DLPNO-CCSD(T)/CBS//B3LYP-D4 plus ωB97M-V/SMD solvation run on germanium–hydrogen bond cleavage by HF in aqueous media for germanium modeled as a GeH(GeH3)2–H cluster, no further explicit waters, etchant at 1 mol/L, direct path with no adduct (remark: this method missed its lab check) finished: Gibbs energy of the reactant complex relative to the separated reactants (25 °C) = 23.3 kJ/mol, Gibbs energy of the transition state relative to the separated reactants (Ge-F forms, Ge-H breaks and H transfer, 25 °C) = 188.3 kJ/mol, Gibbs energy of the product complex relative to the separated reactants (25 °C) = -6.1 kJ/mol
r2SCAN+rVV10 run on single adsorbed Ir atom on Ir(111) surface-alloyed with In to 25% of the top layer (remark: the added element's arrangement is assumed) finished: distance to the nearest Ir atom (at the easiest hop's saddle) = 2.33 Å, height above the clean surface's outermost atom (at the easiest hop's saddle) = 1.39 Å, Bader charge (at the easiest hop's saddle) = -0.31 e, magnitude of its Hirshfeld spin moment (at the easiest hop's saddle) = 0.76 μB
r2SCAN ΔSCF on r2SCAN+rVV10 geometries run on pristine surface of amorphous InGaZnO4, surface Ga atom (bonded to 3 O, and to N of the adsorbate; 1.8 Å below the adsorbate-free surface's top heavy atom) beside intact adsorbed SiMe3(NHSiMe3), coverage = 0.86/nm2 (remark: its lab check passed, but had no case like this; one small patch, and a learned potential made the glass; a bond of the surface opens) finished: core-level Ga 2p3/2 binding-energy shift (relative to the substrate's own line) = 0.08 eV, initial-state part of the Ga 2p3/2 shift (relative to the substrate's own line) = 0.01 eV, final-state (screening) part of the Ga 2p3/2 shift (relative to the substrate's own line) = 0.07 eV
B2GP-PLYP-D3(BJ)//ωB97X-D3(BJ) run on gas-phase dissociative ionization e⁻ + Te(iPr)Cl → TeCl⁺ + iPr + 2 e⁻ (remark: not checked against measurements) finished: thermochemical threshold energy at 0 K = 10.91 eV